compound, symmetry, system, theory, remark, result
BeAg2SnO4, I-4, -, MACE-MPA-0 (machine-learned potential), -, E_f -1.33 eV per atom
BeCu2SnTe4, I-4, -0.8% strain applied along the [100] axis, DFT-r2SCAN, -, c-axis length 11.97 Å; crystallographic density Dx 5.883 g/cm^3; mean NN distance 2.536 Å; shortest Sn–neighbor distance in the first coordination shell 2.794 Å; longest Sn–neighbour distance in the first coordination sphere 2.794 Å; average transverse strain 0.281 %
ZnCuP2O7, P1, -, DFT-PBEsol, -, isotropic aggregate VS 3.254 km s⁻¹; Debye temperature ΘD from the average sound velocity 485.5 K
Ta2NbAl9, Fmmm, -, DFT-r2SCAN, -, volume per atom 15.7 A^3/atom
Sr2SbSnP, P2_1/m, -, evGW@r2SCAN, -, calculated lowest direct band-gap energy E_dir 1.454 eV
LiAgPb2Cl6, R3, -, MACE-MPA-0 (machine-learned potential), -, bulk elastic modulus 22 GPa
CaCdOSe, P6_3mc, -, DFT-PBEsol, -, electron effective mass 0.18 m₀
As2Te5, Fdd2, -, DFT-r2SCAN, doubtful: it relaxed to a cell whose proportions differ from the given one's by over 8%, E_f 0.07 eV per atom